DFT results

potassium tetrahydridozincate in Pnma, orthorhombic, valence-band holes / r²SCAN + spin-orbit coupling / absolute Seebeck coefficient S(T = 600 K) at doping level N = 1e+18 cm⁻³: 723 μV/K / absolute Seebeck coefficient S(T = 600 K) at doping level N = 1e+19 cm⁻³: 525 μV/K / absolute Seebeck coefficient S(T = 600 K) at doping level N = 1e+20 cm⁻³: 328 μV/K / absolute Seebeck coefficient S(T = 600 K) at doping level N = 1e+21 cm⁻³: 140 μV/K
FePO4 in Cmcm / PBEsol+U / highest polar LO phonon frequency: 1138 cm⁻¹
Fe(PO4)F in C2/c, monoclinic, temp. 300 K / r²SCAN+U / 50% quantile of the κL-weighted phonon frequency distribution: 69 cm⁻¹ / 90% quantile of the κL-weighted phonon frequency distribution: 221 cm⁻¹
Au2O(SeO3)2 in Pba2, orthorhombic, temp. 300 K / r²SCAN+rVV10 / phonon frequency below which 50% of the heat is carried for a grain size of 100 nm: 43 cm⁻¹ / phonon frequency below which 90% of the heat is carried for a grain size of 100 nm: 160 cm⁻¹